DFT results

Compound & Symmetry & Case & Method & Remark & Result \\
\hline
MgMn$_2$Rh$_2$P$_4$ & Cmcm & - & r2SCAN+rVV10 & - & density 5.71 g/cm³; energy above competing phases 121 meV/atom; cohesive energy 4.46 eV/atom; states at Fermi level 0.18 per eV per atom \\
La$_2$Cr$_2$B$_3$ & R$\bar{3}$m & - & r2SCAN & - & density 5.84 g/cm³; energy above competing phases 142 meV/atom; cohesive energy 4.98 eV/atom; states at Fermi level 0.36 per eV per atom \\
AlVO$_4$ & F$\bar{4}$3m & (110) slab & r2SCAN & may be polar & surface energy 1.99 J/m2 \\
Ga$_2$Se$_2$S & Cc & - & r2SCAN+rVV10 & - & volume 23.7 Å³/atom \\